| compound | space group | system | method | remark | result |
|---|---|---|---|---|---|
| NiTiBaAs2 | I-4m2, no. 119 | - | HSE06 hybrid DFT | doubtful | orientationally averaged effective hole mass (harmonic average) 0.408 m₀ |
| Au3Na2RbSb2 | R-3m, no. 166 | - | HSE06 hybrid DFT | - | orientationally averaged effective hole mass (harmonic average) 0.202 m₀ |
| Ag4B4TeSSe6 | P1, no. 1 | - | r2SCAN meta-GGA | doubtful | orientationally averaged effective hole mass (harmonic average) 0.396 m₀ |
| CdZn4Se2Te3 | Cm | - | optB88-vdW | - | orientationally averaged effective hole mass (harmonic average) 0.170 m₀ |
| MgGe2I6 | C2/m, no. 12 | - | rSCAN | - | orientationally averaged effective hole mass (harmonic average) 0.910 m₀ |
| V2OH2F2 | C2/c, no. 15 | - | HISS | doubtful | orientationally averaged effective hole mass (harmonic average) 5.253 m₀ |
| HfZrS2Se2 | Cm | sheet, 3 layers | r2SCAN+D3(BJ) | - | orientationally averaged effective hole mass (harmonic average) 0.237 m₀ |
| WSSe | Pnnm, no. 58 | ultrathin sheet, 3 layers thick | mTASK | - | orientationally averaged effective hole mass (harmonic average) 0.809 m₀ |
| AlCaAsO | P63mc, no. 186 | - | DFT (PBEsol) | - | orientationally averaged effective hole mass (harmonic average) 0.324 m₀; Voigt–Reuss–Hill shear modulus 42.95 GPa; E_Hill 107.4 GPa; c11 141.0 GPa; c12 49.02 GPa |
| Ca2Sr4SSe3Te2 | C2/m, no. 12 | - | r2SCAN meta-GGA | - | orientationally averaged effective hole mass (harmonic average) 0.443 m₀; mixing energy relative to Ca6SSe3Te2 and Sr6SSe3Te2 in the C2/m structure 30.07 meV atom⁻¹ |
| SnSSe | C2/c | sheet, 3 layers | DFT-LDA | - | orientationally averaged effective hole mass (harmonic average) 0.444 m₀ |
| ZnNaCsS2 | C2/c, no. 15 | - | DFT-LDA | - | orientationally averaged effective hole mass (harmonic average) 0.752 m₀ |